Simulation summary

| Compound | Symmetry | Functional | Remark | Formation energy from the elements [eV atom⁻¹] | lab value |
|---|---|---|---|---|---|
| Au4In4TeSe7 | Pm | GAM | - | -0.30 | - |
| tetragonal CeRuAsO | P4/nmm, #129 | HSE06 | doubtful: it includes the strain energy of another functional's geometry | -2.18 | - |
| orthorhombic NbReS2Te2 | Imm2, #44 | optPBE-vdW | doubtful: it includes the strain energy of another functional's geometry | -0.60 | - |
| tetragonal dizinc titanate | - | r2SCAN+D3(BJ) | - | -2.37 | formation enthalpy = -1649.8 kJ/mol (tetragonal, 298 K) |
| MoPd5 | P-62m | PET-OMAD-S (machine-learned potential) | - | -0.10 | - |
| orthorhombic ordered In0.75Ga0.25Sb0.5As0.5 | Amm2, #38 | WC | - | -0.07 | - |
| Ru4NiAl5 | P4/mmm | LDA | doubtful: it includes the strain energy of another functional's geometry | -0.67 | - |
| trigonal RbHgBiBr6 | P312, #149 | mBEEF | doubtful: it includes the strain energy of another functional's geometry | -1.04 | - |
| hexagonal AuAg5 | P-62m, #189 | HSE06 | doubtful: it includes the strain energy of another functional's geometry | -0.02 | - |
| tetragonal Zr2TaGe2 | P4/mbm, #127 | PBEsol | - | -0.80 | - |
| tetragonal ordered MgS0.8Se0.2 | I4/mmm, #139 | HSE06 | - | -1.54 | - |
| trigonal ZnHfN2 | P3m1, #156 | r2SCAN | - | -1.17 | - |